First-principles data

| crystal | symmetry | system | theory | remark | result |
|---|---|---|---|---|---|
| TiZrPb2O6 | No. 160 | Au-for-Pb substitution (site 2 of 2), 1 in 8 | MACE-MPA-0 (machine-learned potential) | - | energy of substitution 3.59 eV |
| Sr2La4Sn3O2 | I4/mmm | (101) surface, 4.8 Å film | HSE06 hybrid DFT | - | CBM depth below vacuum 2.05 eV |
| NiPt2Fe | No. 119 | (100) surface, 3.7 Å film | DFT (PBEsol) | doubtful | spin polarization near the Fermi level -50.63 % |
| In2Tl3I5 | No. 12 | - | HSE06 hybrid DFT | - | computed VBM–CBM gap 2.32 eV |
| zinc-blende AlN | - | Au-for-Al substitution, 1 in 16 | DFT-LDA | - | net magnetic moment of the simulation cell (spin only) 2 μB; maximum atom-resolved spin moment 0.481 μB |
| GaBiO4 | Cmmm | N substituting for O (next to 1 Bi and 2 Ga), 1 in 16 | DFT (PBEsol) | - | computed energy gap between occupied and unoccupied states 0.000 eV |
| Mo3NbSe4Te4 | No. 156 | vanadium-for-Mo substitution (next to 6 Se), 1 in 9 | MS0 | - | mean density of states in a window of roughly ±0.4 eV centred on E_F 0.436 states/eV per atom |
| Al6GaZn5Hf4 | No. 8 | close pair | r2SCAN meta-GGA | doubtful | defect–defect interaction energy (negative if attractive) 0.048 eV |
| PdCo | No. 164 | (10-10) surface, 6.8 Å film | DFT (PBEsol) | - | WF 4.92 eV |
| Zn5Sc6Si | No. 65 | neutral Sc-on-Zn antisite (site 2 of 3), 36-atom cell | r2SCAN meta-GGA | - | mean outward displacement of first-shell atoms from the defect site 0.121 Å; max. displacement of host atoms 0.205 Å |
| AlTi2 | No. 189 | (10-10) surface, 13.0 Å film | PET-OMat-S (machine-learned potential) | - | surface energy per unit area 1.67 J m⁻² |
| Li3Tl12S2F13 | P1 | close pair | DFT (PBEsol) | - | d_min(S–S) 2.104 Å |